DFT results

An O atom (bonded to 2 In and 1 Ga; 2.74 Å from the defect) at interstitial H (charge +1; as a hydroxyl; nearest metals In at 2.5 Å, Ga at 2.5 Å, Zn at 2.5 Å, In at 2.5 Å and In at 3.0 Å) in amorphous InGaZnO4 was studied in r2SCAN (remark: such values missed their lab check; a learned potential made the glass; the sign means little, as η is near 1), where its ¹⁷O QCC (C_Q) equals 3.69 MHz and its EFG asymmetry parameter η equals 0.96.